Computed values

## Ba2Sr3Pd (100) (Immm, No. 71), 6.6 Å film
r2SCAN+SOC results
remark: doubtful: it includes the strain energy of another functional's geometry
surface energy per unit area: 0.5 J/m^2

## CaLaNi4Ge2 (11-20) (P-6m2, No. 187), 10.2 Å film
HSEsol results
remark: doubtful: it includes the strain energy of another functional's geometry
surface energy per unit area: 1.5 J/m^2

## SrAuBi (110) (F-43m, No. 216), 12.5 Å film
LDA results
remark: doubtful: it includes the strain energy of another functional's geometry
surface energy per unit area: 0.9 J/m^2

## SrNi2Ge2 (I4/mmm), (101) surface, 11.5 Å film
HSE results
remark: doubtful: it includes the strain energy of another functional's geometry
surface energy per unit area: 1.0 J/m^2

## Zn3Al (11-20) (R-3m, No. 166), 7.0 Å film
SevenNet-0 (machine-learned potential) results
surface energy per unit area: 0.7 J/m^2

## MgBe2Zn2S5 (11-20) (R3m, No. 160), 3.7 Å film
r2SCAN+D3(BJ) results
remark: doubtful: it includes the strain energy of another functional's geometry
surface energy per unit area: 0.5 J/m^2

## Co8Cu (001) (I4/mmm, No. 139), 7.0 Å film
r²SCAN results
surface energy per unit area: 2.4 J/m^2

## HfTiSi (10-10) (P-62m, No. 189), 12.0 Å film
PET-OMat-S (machine-learned potential) results
surface energy per unit area: 2.1 J/m^2

## ScNbP (Pnma), (010) surface, 3.5 Å film
GGA-PBEsol results
surface energy per unit area: 2.1 J/m^2

## AgZnTe2 (I-42d), (110) surface, 4.4 Å film
HSE results
remark: doubtful: it includes the strain energy of another functional's geometry
surface energy per unit area: 0.2 J/m^2

## CoNi2Se4 (010) (C2/m, No. 12), 5.4 Å film
GGA-PBEsol results
surface energy per unit area: 0.6 J/m^2

## YGa4 (100) (Imma, No. 74), 8.8 Å film
HSE results
remark: doubtful: it includes the strain energy of another functional's geometry
surface energy per unit area: 0.9 J/m^2

## MgAgCl3 (11-20) (R-3, No. 148), 9.7 Å film
GGA-PBEsol results
surface energy per unit area: 0.2 J/m^2

## Al2PAs (Pca21), (100) surface, 13.6 Å film
HSE results
surface energy per unit area: 0.7 J/m^2

## Ba2HfS2Se2 (100) (I4/mmm, No. 139), 12.3 Å film
N12-SX results
remark: doubtful: it includes the strain energy of another functional's geometry
surface energy per unit area: 0.5 J/m^2

## AgAuCuSn (100) (P21/m, No. 11), 10.2 Å film
BLYP results
remark: doubtful: it includes the strain energy of another functional's geometry
surface energy per unit area: 0.0 J/m^2